First-principles data

r²SCAN predicts that S on O's site next to interstitial Li in monoclinic HfO2 in P21/c (remark: a level of S_O–Li_i may be missing) has a binding energy (positive if they attract) (S_O(+2) + Li_i(+1) → S_O–Li_i(+3)) of -0.24 eV and a binding energy (positive if they attract) (S_O(0) + Li_i(+1) → S_O–Li_i(+1)) of 0.08 eV.